Simulation summary

Within DFT-HSE06, the (0001) surface of Ba3CaRu2O9 (P63/mmc) (ending in half a plane of Ca over 3 O, from the bulk band edges) is found to have an ionisation energy of 4.0 eV. Within r2SCAN+U, the (010) surface plane of CoCa2SbO6 (P21/c) (terminated by 2 O over Ca, from the bulk band edges) is found to have an ionisation energy of 6.8 eV. Within DFT-HSE06, the (011) surface plane of C12H10N2O4SZn (C2/c) (terminated by H (out of CH3) over N (out of HNO), CH (out of C2H), C (out of C2H), H, HO (out of HNO), CH2 (out of CH3) and H, from the bulk band edges) is found to have an ionisation energy of 6.9 eV. Within DFT-HSE06, the (001) surface of CaMoO4 (C2/m) (ending in O over Mo, from the bulk band edges) is found to have an ionisation energy of 9.0 eV. Within DFT-r2SCAN, the (10-11) surface plane of Zn2SrAs2 (P-3m1) (terminated by Zn over As, from the bulk band edges) is found to have an ionisation energy of 3.7 eV. The (11-20) surface plane of alpha-ferric fluoride (terminated by 2 F over F, from the bulk band edges) was studied in DFT-HSE06, where its ionisation energy equals 12.1 eV. The (110) surface plane of ordered CuInSe0.5S1.5 (C2) (terminated by S over In, from the bulk band edges) was studied in DFT-HSE06, where its ionisation energy equals 5.9 eV. The (001) surface of Ga3AlP4 (I-42m) (ending in half a plane of Ga over 2 P, from the bulk band edges) was studied in DFT-HSE06, where its ionisation energy equals 5.4 eV. The (010) surface plane of VBaOF4 (Fdd2) (terminated by F over OF, from the bulk band edges) was studied in DFT-HSE06, where its ionisation energy equals 6.6 eV. Within DFT-HSE06, the (010) surface plane of aluminium trichloride (AlCl3) (C2/m) (terminated by half a plane of Cl over Al, from the bulk band edges) is found to have an ionisation energy of 9.8 eV. Within DFT-HSE06, the (102) surface plane of ordered CuGa0.5Al0.5Se2 (I-42m) (terminated by Cu2GaAlSe4 over Cu2GaAlSe4, from the bulk band edges) is found to have an ionisation energy of 5.7 eV. The (100) surface plane of ordered In0.25Al0.75P (P-43m) (terminated by Al (out of InAl) over 2 P, from the bulk band edges) was studied in DFT-r2SCAN, where its ionisation energy equals 6.3 eV. Within DFT-r2SCAN, the (100) surface of RhSbS (P213) (ending in SbS over Rh, from the bulk band edges) is found to have an ionisation energy of 5.4 eV. Within DFT-r2SCAN, the (210) surface plane of Zn2Ge3O8 (P4332) (terminated by O over half a plane of Zn and Ge2O3, from the bulk band edges) is found to have an ionisation energy of 7.7 eV. The (001) surface plane of TmSr2SbO6 (P21/c) (terminated by 2 O over TmSb, from the bulk band edges) was studied in DFT-r2SCAN (remark: 4f levels left out), where its ionisation energy equals 5.9 eV. Within DFT-HSE06, the (001) surface plane of ordered CaSe0.8S0.2 (Immm) (terminated by half a plane of CaSe over CaSe and CaS, from the bulk band edges) is found to have an ionisation energy of 5.3 eV.